Calculated properties

LiMgInF6 [P42nm] / r2SCAN / occupation n_5s per In atom 0.4 / occupied In 5s band centre relative to the VBM -4.04 eV / occupation n_5p per In atom 0.5 / occupied In 5p band centre relative to the VBM -2.42 eV / occupation n_2p per F atom 5.7 / occupied F 2p band centre relative to the VBM -1.35 eV
Cs3B12Cl12I [No. 166] / r2SCAN / occupation n_5p per Cs atom 6.0 / occupied Cs 5p band centre relative to the VBM -7.83 eV / occupation n_2p per B atom 2.3 / occupation n_5p per I atom 5.8 / occupied I 5p band centre relative to the VBM -0.13 eV / occupation n_3p per Cl atom 5.3
CuLi3I4 [No. 121] / r2SCAN+rVV10 / occupation n_3d per Cu atom 9.9 / occupied Cu 3d band centre relative to the VBM -0.64 eV / occupation n_5p per I atom 5.6 / occupied I 5p band centre relative to the VBM -2.55 eV
Mg2ZrZn4 [Immm] / r2SCAN / occupation n_4d per Zr atom 3.7 / occupied Zr 4d band centre relative to E_F -1.86 eV / occupation n_3d per Zn atom 10 / occupied Zn 3d band centre relative to E_F -7.55 eV
Fe8Hf3Ge [No. 160] / r2SCAN / occupation n_4p per Ge atom 3.2 / occupied Ge 4p band centre relative to E_F -3.83 eV
TlPu2O6 [P312] / r2SCAN+U / occupation n_6s per Tl atom 0.9 / occupied Tl 6s band centre relative to the VBM -5.87 eV / occupation n_6p per Tl atom 0.7 / occupied Tl 6p band centre relative to the VBM -3.90 eV / occupation n_6d per Pu atom 1.4 / occupied Pu 6d band centre relative to the VBM -3.59 eV
InIr6Sc5 [No. 71] / r2SCAN / occupation n_3d per Sc atom 1.9 / occupied Sc 3d band centre relative to E_F -3.07 eV / occupation n_5d per Ir atom 8.1 / occupied Ir 5d band centre relative to E_F -3.11 eV / occupation n_5s per In atom 1.1 / occupied In 5s band centre relative to E_F -7.19 eV
Cu4Pd3Ni2 [No. 12] / r2SCAN / occupation n_3d per Ni atom 8.8 / occupied Ni 3d band centre relative to E_F -1.64 eV / occupation n_4d per Pd atom 9.4 / occupied Pd 4d band centre relative to E_F -3.07 eV / occupation n_3d per Cu atom 9.8 / occupied Cu 3d band centre relative to E_F -2.53 eV
Cs2WBr4F2 [C2/m] / r2SCAN+U+rVV10 / occupation n_2p per F atom 5.6 / occupied F 2p band centre relative to the VBM -4.83 eV
C27H26O5S [No. 1] / r2SCAN+rVV10 / occupation n_3p per S atom 4.0 / occupied S 3p band centre relative to the VBM -2.08 eV
Sn3Pd2Y3 [No. 63] / r2SCAN / occupation n_4d per Y atom 2.0 / occupied Y 4d band centre relative to E_F -2.23 eV / occupation n_4d per Pd atom 9.3 / occupied Pd 4d band centre relative to E_F -3.47 eV / occupation n_5s per Sn atom 1.3 / occupied Sn 5s band centre relative to E_F -7.83 eV
barium calcium carbonate [No. 11] / r2SCAN / occupation n_5p per Ba atom 6.0 / occupied Ba 5p band centre relative to the VBM -10.73 eV / occupation n_2p per C atom 1.4 / occupied C 2p band centre relative to the VBM -5.97 eV / occupation n_2p per O atom 4.9 / occupied O 2p band centre relative to the VBM -3.16 eV
lead manganite [No. 13] / r2SCAN+U+rVV10 / occupation n_6s per Pb atom 1.7 / occupied Pb 6s band centre relative to E_F -5.91 eV / occupation n_6p per Pb atom 1.1 / occupied Pb 6p band centre relative to E_F -2.80 eV / occupation n_3d per Mn atom 4.8 / occupied Mn 3d band centre relative to E_F -5.43 eV
SrAg3Ga [I4mm] / r2SCAN / occupation n_4d per Ag atom 9.8 / occupied Ag 4d band centre relative to E_F -4.99 eV / occupation n_4s per Ga atom 1.5 / occupied Ga 4s band centre relative to E_F -6.42 eV / occupation n_4p per Ga atom 2.8 / occupied Ga 4p band centre relative to E_F -2.33 eV
La3Au4Ge2 [C2/m] / r2SCAN / occupation n_4s per Ge atom 1.5 / occupied Ge 4s band centre relative to E_F -8.48 eV / occupation n_4p per Ge atom 3.2 / occupied Ge 4p band centre relative to E_F -2.30 eV
Ca3Ga2Sn2 [Immm] / r2SCAN / occupation n_4s per Ga atom 1.2 / occupied Ga 4s band centre relative to E_F -7.04 eV / occupation n_4p per Ga atom 2.7 / occupied Ga 4p band centre relative to E_F -2.89 eV / occupation n_5s per Sn atom 1.5 / occupied Sn 5s band centre relative to E_F -7.50 eV